DFT results

When Ge3N4 (I-43d) (+2.4% uniaxial strain along [110]) is calculated with PBEsol, the conduction-band effective mass is 0.20 m_e. We ran PBEsol on δ-AuSn (P6_3/mmc) and found that its lattice constant a is 4.336 Å, its unit-cell parameter c is 5.540 Å, its ρ_calc is 11.62 g/cm^3, its avg. NN distance r_NN is 2.816 Å, its shortest center-to-vertex distance in the Au coordination polyhedron is 2.770 Å and its longest Au–neighbour distance in the first coordination sphere is 2.861 Å. When it is measured, a = 4.323, c = 5.523 Å (NiAs (B8) type, powder, X-ray diffraction) and the density is 11700 kg/m³ (δ). When Zn2STe (R3m) is calculated with PBE, the cell volume per atom is 24.6 A^3/atom. We ran GW (G₀W₀@PBE) on antifluorite Li2Se and found that its calculated electronic band gap is 4.57 eV. When ScTaFe2 (Fm-3m) (on the lattice of TiTaFe2) is calculated with PBEsol, the bulk elastic modulus is 246 GPa. When VTaHfC3 (P3m1) is calculated with PBEsol, the ρ_calc is 11.62 g/cm^3, the avg. NN distance r_NN is 2.173 Å, the lattice constant a is 3.124 Å, the unit-cell parameter c is 7.543 Å and the average nearest-neighbor distance at the 6-coordinate Hf site is 2.258 Å. When AlCoPtNi (Pmmm) (-2% uniaxial strain along [001]) is calculated with LDA, the magnetic moment per atom is 0.36 μB per atom. When TiCoTe4 (P2/m) is calculated with HSE03, the calculated electronic band gap is 0.00 eV.